{"compound": "Li2 O6 Te1 Zr1", "space_group": "R3, rhombohedral", "system": "neutral zirconium-site vacancy, supercell size: 40 atoms", "method": "SCAN", "total magnetization of the cell [μB]": 4.002, "maximum local spin moment [μB]": 0.649}
{"compound": "Mn1 S1", "space_group": "R-3m, rhombohedral", "system": "neutral manganese interstitial, supercell size: 28 atoms", "method": "DFT-LDA", "total magnetization of the cell [μB]": 3, "maximum local spin moment [μB]": 4.305}
{"compound": "wurtzite MgTe", "system": "tellurium-site antimony, 1 of 18 replaced", "method": "DFT (PBE)", "total magnetization of the cell [μB]": 1, "maximum local spin moment [μB]": 0.482}
{"compound": "Cs2 S3", "space_group": "Cmc2_1, orthorhombic", "system": "sulfur-site arsenic (7-fold site), dopant: As, 8.33%", "method": "DFT (PBE)", "total magnetization of the cell [μB]": 1, "maximum local spin moment [μB]": 0.698}
{"compound": "Ge1 N8 Si5", "space_group": "R-3m, rhombohedral", "system": "nitrogen-site carbon (next to 4 Si), dopant: C, 12.5%", "method": "PBE+D2", "remark": "doubtful: the moment doesn't fit the electron count, so bands are partly filled on this k-mesh", "total magnetization of the cell [μB]": 0.817, "maximum local spin moment [μB]": 0.385}
{"compound": "Al4P2AsSb", "space_group": "Pm", "system": "Si substituting for P (site 2 of 2), 12.5% Si", "method": "DFT-LDA", "remark": "doubtful", "total magnetization of the cell [μB]": 0.000, "maximum local spin moment [μB]": 0.000}
{"compound": "ScCu2GaO4", "space_group": "P-3m1", "system": "Zn substituting for Ga, 1 in 4", "method": "DFT (PBEsol)", "total magnetization of the cell [μB]": 1, "maximum local spin moment [μB]": 0.098}
{"compound": "AlBN2", "space_group": "Cm", "system": "Zn substituting for B (site 3 of 3), 11.1% Zn", "method": "mBJ", "remark": "doubtful", "total magnetization of the cell [μB]": 1}
{"compound": "GeSi2O6", "space_group": "C2", "system": "N substituting for O (site 1 of 3), 4.17% N", "method": "DFT-LDA", "total magnetization of the cell [μB]": 1, "maximum local spin moment [μB]": 0.302}
{"compound": "Ge2 Li1 N3", "space_group": "Cmc2_1, orthorhombic", "system": "germanium-site antimony, 1 of 12 replaced", "method": "TPSS", "total magnetization of the cell [μB]": 0.926, "maximum local spin moment [μB]": 0.204}
{"compound": "α-BeCl2", "space_group": "Ibam", "system": "Te substituting for Cl, 5% Te", "method": "DFT-LDA", "total magnetization of the cell [μB]": 1, "maximum local spin moment [μB]": 0.367}
{"compound": "La2 O2 Se1", "space_group": "P-3m1, trigonal", "system": "lanthanum-site titanium, 1 of 12 replaced", "method": "r2SCAN meta-GGA", "remark": "doubtful", "total magnetization of the cell [μB]": 0.695, "maximum local spin moment [μB]": 0.366}
{"compound": "graphite (C)", "space_group": "P6_3/mmc, hexagonal", "system": "phosphorus substitutional (site 1 of 2), 1 of 36 replaced", "method": "rev-vdW-DF2", "remark": "doubtful: the moment doesn't fit the electron count, so bands are partly filled on this k-mesh", "total magnetization of the cell [μB]": 0.679, "maximum local spin moment [μB]": 0.073}
{"compound": "AgTaS3", "space_group": "Pnma", "system": "Ca substituting for Ag, 25% Ca", "method": "HSE06 hybrid DFT", "remark": "doubtful", "total magnetization of the cell [μB]": 0.333, "maximum local spin moment [μB]": 0.228}
{"compound": "Al1 N1", "space_group": "Fm-3m, cubic", "system": "nitrogen-site carbon, dopant: C, 3.7%", "method": "DFT (PBEsol)", "remark": "doubtful: the moment doesn't fit the electron count, so bands are partly filled on this k-mesh", "total magnetization of the cell [μB]": 0.778, "maximum local spin moment [μB]": 0.194}
{"compound": "L-SbOF", "system": "fluorine-site sulfur, 1 of 8 replaced", "method": "PBE+D3(BJ)", "total magnetization of the cell [μB]": 1, "maximum local spin moment [μB]": 0.350}